Computed values

compound & space group & case & functional & remark & surface energy [J/m2] \\
\hline
ordered Cs0.5Rb0.5ScO2 & Pc, #7 & (011) slab & r²SCAN+rVV10 & may be polar & 1.0 \\
TaOBr3 & C2/m, #12 & (201) slab & r²SCAN+rVV10 & - & 0.1 \\
half-Heusler ScRhTe & - & (110) slab & r²SCAN+rVV10 & - & 1.3 \\
RbNbO3 & P4mm, #99 & (110) slab & r2SCAN & may be polar & 2.1 \\
Zr4GeN2 & Cmcm & (110) surface & r2SCAN & - & 1.9 \\
rutile GeO2 & P42/mnm & (100) surface & r2SCAN & - & 1.2 \\
CsYbGaSe3 & Cmcm, #63 & (130) slab & r2SCAN & perhaps lowered by a distortion & 0.3 \\
CaMnO3 & Pnma & (012) surface & r2SCAN & - & 1.6 \\
BiSb2Te4 & R-3m, #166 & (0001) slab & r²SCAN+rVV10 & - & 0.2 \\
CuMgInTe3 & Cm, #8 & (112) slab & r²SCAN+rVV10 & - & 0.5 \\
KXe34Cl & P-6m2, #187 & (11-23) slab & r²SCAN+rVV10 & perhaps lowered by a distortion & 0.1 \\
SrAuAl & P-6m2, #187 & (11-22) slab & r2SCAN & - & 0.8 \\